{"compound": "MnRhAuSn", "space_group": "F-43m", "system": "at 15 GPa", "method": "DFT-r2SCAN", "N(E) within ~0.2 eV of E_F [states/eV per atom]": 0.414, "average v_F [10⁵ m/s]": 7.385, "spin polarisation of the electronic states near the Fermi level [%]": -9.02, "maximum site-projected spin moment [Bohr magnetons]": 3.951}